vdW-DF2 run on adsorbed GeH4 on bare Pd(111), coverage 0.95 per nm², reacted: split into GeH (on Pd) and 3 × H (on Pd), 3 Ge-H bonds opened finished: shortest bond from adsorbate Ge to surface Pd = 2.42 Å
rev-vdW-DF2 run on Si(110) surface with all other sites capped by H, band of the symmetric B-H stretch of BH2 bonded to Ge (one mode per cell) at the reacting site after the step BH3(g) → BH2* + H* (at two bonded surface atoms (bare Ge and bare Ge)), lateral cell size 1.3 nm² (remark: not checked against measurements; the product may have lower forms) finished: infrared band strength per cell for out-of-plane polarisation = 28 km/mol